Computed values

When an In atom (neighbours O at 2.02, 2.09, 2.10 and 2.16 Å; nearest metal In at 3.23 Å; 2.33 Å from the defect) at an O vacancy (charge +1; the missing O was bonded to 3 In and 1 Ga; nearest metals In at 2.0 Å, In at 2.3 Å, In at 2.5 Å, Ga at 2.7 Å and Zn at 3.5 Å) in low-density non-crystalline InGaZnO4 (mass density 4.75 g/cm³) is calculated with r²SCAN (remark: a learned potential made the glass; this form is never the stable one in HSE06), the site-projected s spin magnetisation (PAW sphere) is 0.018 electrons, the atomic p spin population (PAW sphere) is 0.013 electrons and the local d spin magnetization in the PAW sphere is 0.007 electrons.

When an O atom (neighbours Zn at 1.82 Å (which has 3 O), Zn at 1.87 Å (3 O), Zn at 1.88 Å (4 O); 3.6 Å from the defect) at an O vacancy (charge +1; the missing O was bonded to 1 Ga and 3 Zn; nearest metals Zn at 1.7 Å, Zn at 1.9 Å, Zn at 2.2 Å, Zn at 2.9 Å and Ga at 2.9 Å) in In-Ga-Zn oxide (amorphous, 1:3:6 metal atomic ratio) is calculated with r²SCAN (remark: a learned potential made the glass; this form is never the stable one in HSE06), the site-projected s spin magnetisation (PAW sphere) is 0.002 electrons and the atomic p spin population (PAW sphere) is 0.034 electrons.

We ran LAK on r2SCAN geometries on an O atom (neighbours Ga at 1.91 Å (which has 4 O), Ga at 1.95 Å (4 O), In at 2.23 Å (5 O), In at 2.30 Å (4 O); 2.88 Å from the defect) at an O vacancy (charge +1; the missing O was bonded to 3 In and 1 Ga; nearest metals In at 2.4 Å, In at 2.4 Å, In at 2.6 Å, Ga at 2.9 Å and Zn at 3.1 Å) in amorphous In-Ga-Zn oxide (In:Ga:Zn = 1:2:1) (remark: a learned potential made the glass; it may ionize in a larger cell; this form is never the stable one in HSE06) and found that its site-projected s spin magnetisation (PAW sphere) is 0.014 electrons and its atomic p spin population (PAW sphere) is 0.066 electrons.

We ran LAK on r2SCAN geometries on a Ga atom (neighbours O at 1.83, 1.86 and 1.86 Å; nearest metal Ga at 3.11 Å; 1.57 Å from the defect) with the most spin in its sphere at an O vacancy (charge +1; the missing O was bonded to 2 Ga and 1 Zn; nearest metals Ga at 1.6 Å, Zn at 1.9 Å, Ga at 2.5 Å, Ga at 3.0 Å and In at 3.5 Å) in In-Ga-Zn oxide (amorphous, 1:3:2 metal atomic ratio) (remark: a learned potential made the glass; it may ionize in a larger cell; this form is never the stable one in HSE06) and found that its site-projected s spin magnetisation (PAW sphere) is 0.140 electrons, its atomic p spin population (PAW sphere) is 0.111 electrons and its local d spin magnetization in the PAW sphere is -0.001 electrons.

We ran LAK on r2SCAN geometries on a Zn atom (neighbours O at 1.89, 1.97 and 2.02 Å; nearest metal Ga at 2.78 Å; 1.72 Å from the defect) at an O vacancy (charge +1; the missing O was bonded to 1 Ga and 2 Zn; nearest metals Zn at 1.7 Å, Ga at 1.9 Å, Zn at 2.1 Å, Ga at 3.1 Å and Ga at 3.4 Å) in amorphous Ga-Zn oxide (Ga:Zn = 1:1) (remark: a learned potential made the glass; this form is never the stable one in HSE06) and found that its site-projected s spin magnetisation (PAW sphere) is 0.033 electrons, its atomic p spin population (PAW sphere) is 0.052 electrons and its local d spin magnetization in the PAW sphere is 0.016 electrons.

When an H atom (neighbours Zn at 1.75 Å (which has 4 O), Ga at 2.19 Å (4 O); nearest O at 2.02 and 2.40 Å) at interstitial H (charge 0; as H on metal; nearest metals Zn at 1.8 Å, Ga at 2.2 Å, In at 2.5 Å, Ga at 3.2 Å and Ga at 3.4 Å) in In-Ga-Zn oxide (amorphous, 2:3:1 metal atomic ratio) is calculated with LAK on r2SCAN geometries (remark: a learned potential made the glass; the structure isn't a minimum in HSE06; this form is never the stable one in HSE06), the site-projected s spin magnetisation (PAW sphere) is 0.198 electrons.

When an O atom (neighbours Ga at 1.83 Å (which has 3 O), Zn at 2.01 Å (4 O), In at 2.23 Å (6 O), Zn at 2.50 Å (5 O); 2.92 Å from the defect) at an O vacancy (charge +1; the missing O was bonded to 1 Ga and 2 Zn; nearest metals Ga at 1.9 Å, Zn at 2.1 Å, Zn at 2.5 Å, Zn at 3.2 Å and Ga at 3.3 Å) in In-Ga-Zn oxide (amorphous, 1:1:2 metal atomic ratio) is calculated with r²SCAN (remark: a learned potential made the glass; this form is never the stable one in HSE06), the site-projected s spin magnetisation (PAW sphere) is 0.004 electrons and the atomic p spin population (PAW sphere) is 0.049 electrons.